LiAg2ScF6 [P21/c, #14] / r2SCAN / hole effective mass along [10−1]: 18 m0 / hole effective mass at 21° from the normal to the bc plane: 31 m0
VSbO2Br [P21/m, #11] / r²SCAN+U / effective hole mass parallel to b: 5.7 m0
titanium niobium oxide [P1, #1] / r2SCAN / effective hole mass parallel to a: 4.4 m0
Na2TbScSe4 [P2/m] / r2SCAN / effective hole mass parallel to a: 0.47 m0 / effective hole mass parallel to b: 0.50 m0 / hole effective mass mh* normal to the (001) plane: 4.0 m0
U2SiO8·2H2O [Fddd, #70] / r2SCAN / effective hole mass parallel to b: 2.2 m0 / c-axis hole effective mass: 2.4 m0 / effective hole mass parallel to a: 3.1 m0
Zr2NiRuBi2 [I-42d] / r2SCAN / hole effective mass in the ab plane: 0.68 m0 / c-axis hole effective mass: 0.59 m0
Cs2AgSc3F12 [R-3m, #166] / r2SCAN / hole effective mass in the ab plane: 38 m0 / c-axis hole effective mass: 12 m0
Cm4Po3S4 [C2/m, #12] / r²SCAN+rVV10 / hole mass along an axis tilted 6° from [10−1]: 0.18 m0 / hole mass along an axis tilted 6° from [101]: 0.86 m0 / effective hole mass parallel to b: 4.2 m0
BaMn3(CO3)4 [R32, #155] / r²SCAN+U / hole effective mass in the ab plane: 5.5 m0 / c-axis hole effective mass: 5.7 m0
Li2SrSiO4 [I-42m] / r2SCAN / hole effective mass in the ab plane: 3.1 m0 / c-axis hole effective mass: 3.2 m0
CuAu3F9 [C2221, #20] / r2SCAN / effective hole mass parallel to b: 4.8 m0 / effective hole mass parallel to a: 5.9 m0 / c-axis hole effective mass: 6.0 m0
ScPuO4 [R-3m, #166] / r2SCAN / hole effective mass in the ab plane: 2.8 m0 / c-axis hole effective mass: 1.8 m0
Rb2NpBr4F2 [C2/m, #12] / r²SCAN+rVV10 / hole effective mass mh* normal to the (001) plane: 6.6 m0 / effective hole mass parallel to a: 18 m0 / effective hole mass parallel to b: 34 m0
KNa2PSe4 [P-421c, #114] / r²SCAN+rVV10 / hole effective mass in the ab plane: 1.7 m0 / c-axis hole effective mass: 1.6 m0
Mg(ClO4)2·4H2O [C2/m] / r²SCAN+rVV10 / effective hole mass parallel to b: 4.3 m0 / hole mass along an axis tilted 7° from [10−1]: 5.3 m0 / hole mass along an axis tilted 26° from [101]: 16 m0
melilite-type Ba2ZnGe2O7 / r2SCAN / hole effective mass in the ab plane: 5.0 m0 / c-axis hole effective mass: 3.3 m0
La3ScO6 [R-3, #148] / r2SCAN / hole effective mass in the ab plane: 5.4 m0 / c-axis hole effective mass: 6.7 m0
CsCuZnTe2 [Cmme, #67] / r²SCAN+rVV10 / effective hole mass parallel to b: 0.59 m0 / c-axis hole effective mass: 1.2 m0 / effective hole mass parallel to a: 1.7 m0
C20H12CuN2O4 [P21/c, #14] / r²SCAN+rVV10 / effective hole mass parallel to a: 27 m0
Li4MnTiO6 [C2, #5] / r²SCAN+U / hole mass along an axis tilted 10° from [101]: 1.8 m0 / effective hole mass parallel to b: 2.6 m0 / hole mass along an axis tilted 11° from [10−1]: 11 m0
Cs2Mn3Te4 [Ibam, #72] / r²SCAN+rVV10 / c-axis hole effective mass: 2.6 m0 / effective hole mass parallel to a: 2.9 m0 / effective hole mass parallel to b: 3.2 m0
LiCa2IO6 [R-3, #148] / r2SCAN / hole effective mass in the ab plane: 2.8 m0 / c-axis hole effective mass: 4.2 m0
BaCu2P2Se6 [P-1, #2] / r²SCAN+rVV10 / hole mass along an axis tilted 13° from [111]: 1.2 m0 / hole mass along an axis tilted 8° from [1−11]: 2.9 m0 / hole mass along an axis tilted 12° from [10−1]: 3.1 m0
Cs3SrCu2(SCN)7 [I-42m, #121] / r2SCAN / hole effective mass in the ab plane: 8.4 m0
BaCd2Ti2O7 [Imm2, #44] / r2SCAN / effective hole mass parallel to a: 1.8 m0 / effective hole mass parallel to b: 41 m0
HgCdTe2 [Pmn21, #31] / r²SCAN+rVV10 / effective hole mass parallel to a: 0.52 m0 / effective hole mass parallel to b: 0.68 m0 / c-axis hole effective mass: 0.95 m0
MnIn3Cl5 [I4/mcm, #140] / r²SCAN+U+rVV10 / hole effective mass in the ab plane: 0.46 m0 / c-axis hole effective mass: 8.0 m0
LiTlPdO4 [Imma, #74] / r2SCAN / effective hole mass parallel to b: 0.87 m0 / c-axis hole effective mass: 1.8 m0 / effective hole mass parallel to a: 3.0 m0
TlZnBr3 [P1, #1] / r²SCAN+rVV10 / hole mass along an axis tilted 18° from [1−10]: 1.7 m0 / hole mass along an axis tilted 15° from [111]: 3.8 m0 / hole mass 29° off the (010) normal: 7.3 m0
Fe4(C2O4)(PO4)2·2H2O [P21/c, #14] / r²SCAN+U+rVV10 / hole effective mass at 25° from the normal to the bc plane: 32 m0
NiV(PO4)2 [P21/m, #11] / r²SCAN+U / effective hole mass parallel to b: 2.9 m0
HgPtTeO6 [P-31c] / r2SCAN / hole effective mass in the ab plane: 3.4 m0 / c-axis hole effective mass: 3.6 m0